Simulation summary

At the PBEsol + Boltzmann transport with a constant mean free path level, FeB-type SiTi (space group Pnma) (structure optimized with r2SCAN, axes chosen so that a > c > b) (remark: the same calculation in r2SCAN missed its lab check) shows an apparent carrier density from the size of the mean Hall coefficient at 295 K of 0.714 ×10²² cm⁻³ and a Hall mobility at 295 K per nm of mean free path of 2.93 cm²/(V s).
According to r2SCAN + Boltzmann transport with a constant mean free path, AuCu3-type Pd3Y (r²SCAN geometry) (remark: this method missed its lab check) has an apparent carrier density from the size of the mean Hall coefficient at 295 K of 4.59 ×10²² cm⁻³ and a Hall mobility at 295 K per nm of mean free path of 0.818 cm²/(V s).
At the HSE06 + Boltzmann transport with a constant mean free path level, Bi2Ni (space group C2/m) (structure optimized with r2SCAN, axes chosen so that a > c > b) (remark: the same calculation in r2SCAN missed its lab check; the mean Hall coefficient's sign depends on the scattering that is assumed) shows an apparent carrier density from the size of the mean Hall coefficient at 295 K of 3.73 ×10²² cm⁻³ and a Hall mobility at 295 K per nm of mean free path of 0.979 cm²/(V s).
At the r2SCAN + Boltzmann transport with a constant mean free path level, T2-phase B2GeTa5 (r²SCAN geometry) (remark: this method missed its lab check) shows an apparent carrier density from the size of the mean Hall coefficient at 295 K of 1.38 ×10²² cm⁻³ and a Hall mobility at 295 K per nm of mean free path of 2.36 cm²/(V s).
According to LAK + Boltzmann transport with a constant mean free path, As12LaOs4 (space group Im-3) (r²SCAN geometry) (remark: the same calculation in r2SCAN missed its lab check) has an apparent carrier density from the size of the mean Hall coefficient at 295 K of 0.342 ×10²² cm⁻³ and a Hall mobility at 295 K per nm of mean free path of 5.56 cm²/(V s).
According to PBEsol + Boltzmann transport with a constant mean free path, Ba2P3Pd (space group P21/c) (r2SCAN-optimized geometry with lattice parameters a < b < c) (remark: the same calculation in r2SCAN missed its lab check; without dispersion, so weakly bound layers or chains may lie too far apart; so anisotropic that a polycrystal's value can lie far from the mean) has an apparent carrier density from the size of the mean Hall coefficient at 295 K of 5.18 ×10²² cm⁻³ and a Hall mobility at 295 K per nm of mean free path of 0.257 cm²/(V s).
According to r2SCAN + Boltzmann transport with a constant mean free path, CaPd2Al3 (space group P6/mmm) (r2SCAN structure) (remark: this method missed its lab check; the bands' parts of the mean Hall coefficient nearly cancel, so unequal scattering could change even its sign) has an apparent carrier density from the size of the mean Hall coefficient at 295 K of 6.62 ×10²² cm⁻³ and a Hall mobility at 295 K per nm of mean free path of 0.540 cm²/(V s).
At the PBEsol + Boltzmann transport with a constant mean free path level, BiK2Sn (space group Pbcm) (DFT-r2SCAN optimised structure, c0 < a0 < b0) (remark: the same calculation in r2SCAN missed its lab check; without dispersion, so weakly bound layers or chains may lie too far apart; so anisotropic that a polycrystal's value can lie far from the mean) shows an apparent carrier density from the size of the mean Hall coefficient at 295 K of 0.0650 ×10²² cm⁻³ and a Hall mobility at 295 K per nm of mean free path of 14.1 cm²/(V s).
According to r2SCAN + Boltzmann transport with a constant mean free path, mitrofanovite Pt3Te4 (r²SCAN geometry) (remark: this method missed its lab check; without dispersion, so weakly bound layers or chains may lie too far apart; so anisotropic that a polycrystal's value can lie far from the mean) has an apparent carrier density from the size of the mean Hall coefficient at 295 K of 1.60 ×10²² cm⁻³ and a Hall mobility at 295 K per nm of mean free path of 1.81 cm²/(V s).
According to r2SCAN+SOC + Boltzmann transport with a constant mean free path, Nb3PbS6 (space group P63/mcm) (r²SCAN geometry) (remark: the same calculation in r2SCAN missed its lab check; so anisotropic that a polycrystal's value can lie far from the mean; numerically unsure, as it hardly conducts in one direction) has an apparent carrier density from the size of the mean Hall coefficient at 295 K of 0.549 ×10²² cm⁻³.
According to PBEsol + Boltzmann transport with a constant mean free path, RuScSi (space group Pnma) (r2SCAN-optimized geometry with lattice parameters b < a < c) (remark: the same calculation in r2SCAN missed its lab check; so anisotropic that a polycrystal's value can lie far from the mean) has an apparent carrier density from the size of the mean Hall coefficient at 295 K of 1.59 ×10²² cm⁻³ and a Hall mobility at 295 K per nm of mean free path of 2.87 cm²/(V s).
At the r2SCAN + Boltzmann transport with a constant mean free path level, Sb2Ti (space group I4/mcm) (r²SCAN geometry) (remark: this method missed its lab check) shows an apparent carrier density from the size of the mean Hall coefficient at 295 K of 0.152 ×10²² cm⁻³ and a Hall mobility at 295 K per nm of mean free path of 5.63 cm²/(V s).
At the PBEsol + Boltzmann transport with a constant mean free path level, Bi3Sr4 (space group I-43d) (r²SCAN geometry) (remark: the same calculation in r2SCAN missed its lab check; without dispersion, so weakly bound layers or chains may lie too far apart) shows an apparent carrier density from the size of the mean Hall coefficient at 295 K of 0.376 ×10²² cm⁻³ and a Hall mobility at 295 K per nm of mean free path of 4.06 cm²/(V s).
At the PBEsol + Boltzmann transport with a constant mean free path level, cubic perovskite SrNbO3 (space group Pm-3m) (r2SCAN structure) (remark: the same calculation in r2SCAN missed its lab check) shows an apparent carrier density from the size of the mean Hall coefficient at 295 K of 2.02 ×10²² cm⁻³ and a Hall mobility at 295 K per nm of mean free path of 2.09 cm²/(V s).
According to r2SCAN + Boltzmann transport with a constant mean free path, CaGeNi (space group P4/nmm) (r²SCAN geometry) (remark: this method missed its lab check; so anisotropic that a polycrystal's value can lie far from the mean) has an apparent carrier density from the size of the mean Hall coefficient at 295 K of 4.29 ×10²² cm⁻³ and a Hall mobility at 295 K per nm of mean free path of 1.20 cm²/(V s).
According to r2SCAN+SOC + Boltzmann transport with a constant mean free path, CrB-type SiY (DFT-r2SCAN optimised structure, c0 < a0 < b0) (remark: the same calculation in r2SCAN missed its lab check; so anisotropic that a polycrystal's value can lie far from the mean) has an apparent carrier density from the size of the mean Hall coefficient at 295 K of 5.01 ×10²² cm⁻³ and a Hall mobility at 295 K per nm of mean free path of 0.700 cm²/(V s).